At the PBE+U level, Tb3Eu2BSi3 (P63/mcm) shows a unit cell dimension a of 8.828 Å and a lattice parameter c of 6.428 Å.
According to r2SCAN, Li$_2$TaO$_3$ (Immm) has a unit cell dimension a of 2.865 Å, a cell length b of 4.004 Å, a lattice parameter c of 9.536 Å, a crystal density of 7.372 g/cm^3 and an average nearest-neighbour interatomic distance of 2.011 Å.
According to HSE06, ordered Na$_{0.8}$Li$_{0.2}$I (R-3m) (ε$_{biax}$ = -2% in the (11-20) plane) has a unit cell dimension a of 4.463 Å, a lattice parameter c of 54.54 Å, a crystal density of 3.811 g/cm^3, an average nearest-neighbour interatomic distance of 3.112 Å, a minimum distance from Na to its nearest neighbors of 3.168 Å and a maximum first-shell bond length around sodium of 3.223 Å.
At the HSE06 level, B8 barium oxide shows a unit cell dimension a of 3.781 Å, a lattice parameter c of 6.594 Å, a crystal density of 6.238 g/cm^3 and an average nearest-neighbour interatomic distance of 2.735 Å. Experimentally, BaO (halite type, Fm-3m) has a density of 6.02 g/cm³.